Calculated properties

When YAlO3 perovskite is calculated with Boltzmann equation in the hybrid HSE06, the ratio of coherences' conductivity κ_C to total lattice thermal conductivity at 300 K (Boltzmann equation, HSE06) is 5.56 %, the HSE06 Boltzmann-transport lattice thermal conductivity anisotropy (highest/lowest direction) at 300 K is 1.24, the HSE06 Boltzmann-transport lattice thermal conductivity κ_l along the poorest-conducting direction at 300 K is 9.56 W m⁻¹ K⁻¹, the mean relative phonon linewidth at 300 K (HSE06) is 1.6 % and the HSE06 lattice thermal conductivity κ_lat at 300 K, averaged over x, y and z is 10.95 W m⁻¹ K⁻¹. Measurements on it find a thermal conductivity of 11 W/(m K) (orthorhombic). We ran r2SCAN meta-GGA on Sc2ZrN3 (103) (Immm) and found that its E_surf is 1.47 J m-2. When Cu2InAlTe4 (I-4) is calculated with perturbation theory (r2SCAN), the ε_inf specified in the AMSET settings is 9.9. We ran r2SCAN+rVV10 on MgAl (201) (P4/mmm) and found that its work function φ is 3.88 eV. When Cu2MgSiSe4 (I-42m) is calculated with HSE06 hybrid DFT, the enthalpy of formation is -0.69 eV/atom. We ran HSE06 hybrid DFT on Zn2SnGeP4 (I-4) and found that its magnetization M is 0.00 μB/atom. When SrGe4O9 (P321) is calculated with DD-r2SCANH with spin-orbit coupling, the bandgap difference (lowest direct − fundamental, DD-r2SCANH) is 0.00 eV. We ran HSE06 hybrid DFT on K4Ta3NbO12 (R-3m) and found that its calculated band gap E_g is 3.34 eV. When La3AgSiS7 (P63) is calculated with r2SCAN meta-GGA, the magnetization M is 0.00 μB/atom. When half-Heusler TmPtSb is calculated with r2SCAN meta-GGA, the ¹²¹Sb Mössbauer quadrupole coupling is 0.00 mm/s. We ran r2SCAN+U with independent particles and r2SCAN+U's gap, at long wavelengths on Ti2VO4 (C2/c) and found that its long-wavelength birefringence in the independent-particle approximation is 0.186 and its static refractive index in the independent-particle approximation is 2.59. We ran r2SCANh on LuZnGaO4 (R3m) and found that its magnetization M is 0.00 μB/atom. We ran HSE06 hybrid DFT on Lu6WO12 (R-3) and found that its magnetization M is 0.00 μB/atom. We ran r2SCAN+rVV10 on the (001) surface of PrGaTe2 (Pmc21) and found that its E_surf is 0.64 J m-2. We ran Boltzmann equation in PET-OMat, on a structure that the potential relaxed and DFT didn't on Ca2VCl6 (C2/m) (temperature: 300) (remark: without scattering by spins) and found that its mean phonon thermal conductivity κ_ph at 300 K from the Peierls-Boltzmann equation with a learned interatomic potential is 3.80 W m⁻¹ K⁻¹, its κ_L along the highest-κ_L direction (BTE, MLIP, 300 K) is 6.11 W m⁻¹ K⁻¹ and its orientation-averaged phonon thermal conductivity at 300 K excluding phonon-isotope scattering (BTE with MLIP force constants) is 3.84 W m⁻¹ K⁻¹. We ran derived from AMSET without the carriers' screening of phonons (r2SCAN's bands fitted to HSE06's, with spin-orbit coupling), and from the phonons' Boltzmann equation (r2SCAN+rVV10) on Mg5Te4S (I-4) (temperature: 600, bands: hse06, carriers: electrons, doping: 19) and found that its n-type zT_max at 600 K with κ_lat extrapolated from 300 K is 0.101. We ran HSE06, on the structure from r2SCAN+U on Gd3CuO6 (P-1) and found that its high-frequency dielectric constant is 4.74. We ran rev-vdW-DF2 on In2Se5 (C2/m) and found that its magnetization M is 0.00 μB/atom. We ran r2SCANh on AgBi3O6 (P2/m) and found that its calculated smallest direct gap is 1.52 eV, its calculated E_g^SOC is 1.38 eV, its density is 9.07 g/cc and its decomposition energy (negative if stable) is 73 meV atom⁻¹. When HgZn2SeS2 (Cmc21) is calculated with r2SCAN+rVV10, the density is 5.93 g/cc, the decomposition energy (negative if stable) is 47 meV atom⁻¹ and the cohesive energy (E_coh) is 2.85 eV/atom. When Ga2GeTe (I-42d) is calculated with r2SCAN meta-GGA, the enthalpy of formation is -0.24 eV/atom. When HfTi3N4 (Cmmm) is calculated with r2SCAN meta-GGA, the photon-energy span of the optically clear window above the lowest-lying plasmon mode is 0.00 eV, the bandwidth of hyperbolic dispersion is 0.00 eV, the CIELAB chroma is 45, the CIE 1976 lightness (L*) is 89, the colour coordinate a* is -7 and the CIELAB b* is 45. We ran r2SCAN+rVV10 on BaSrTi2O6 (I4mm) and found that its density is 5.62 g/cc, its decomposition energy (negative if stable) is 10 meV atom⁻¹ and its cohesive energy (E_coh) is 6.61 eV/atom. We ran r2SCAN meta-GGA on pyrochlore Y2Ti2O7 (Fd-3m) and found that its enthalpy of formation is -3.66 eV/atom. Experiment gives Y2Ti2O7 (Fd-3m) a formation enthalpy of -3874 kJ/mol (298 K). When PdZrF6 (R-3) is calculated with r2SCAN meta-GGA, the highest zone-centre vibrational wavenumber excluding the longitudinal-optical (LO) shift is 618 cm⁻¹, the strength of the most intense infrared absorption line normalised to the summed strength of all lines is 51 %, the maximum IR mode intensity is 1677 km/mol per formula unit, the total integrated infrared absorption intensity per unit volume is 26.64 km/mol per Å³ and the wavenumber of the most intense infrared absorption band is 468 cm⁻¹. When YPtF7 (P21) is calculated with r2SCAN0, the high-frequency dielectric constant is 2.39, the min. optical phonon freq. (Γ point) is 66 cm⁻¹ and the highest Γ-point phonon frequency including LO–TO splitting is 700 cm⁻¹. We ran r2SCAN, for the best-conducting or the mean polarisation on SrCo2As2 (I4/mmm) (remark: above a zero of ε1 at 0.91 eV that is too damped to count) and found that its energy of the lowest-lying plasmon mode for the most conducting or the mean polarization is 15.54 eV. When D03 NdMg3 is calculated with r2SCAN+rVV10 (remark: 4f moments left out), the magnetization M is 0.00 μB/atom. We ran r2SCAN+rVV10 on LiPd2Sb (Fm-3m) and found that its enthalpy of formation is -0.61 eV/atom. When CaZn2O3 (Immm) is calculated with r2SCAN meta-GGA, the density is 5.26 g/cc, the decomposition energy (negative if stable) is 111 meV atom⁻¹ and the cohesive energy (E_coh) is 4.29 eV/atom. When inverse spinel Zn2SnO4 (Imma) is calculated with HSE06 with spin-orbit coupling where it matters, at 300 K, the m*_DOS,h (HSE06) is 6.73 m_0. When Fe3Zn (001) (Cmmm) is calculated with r2SCAN meta-GGA, the E_surf is 1.76 J m-2.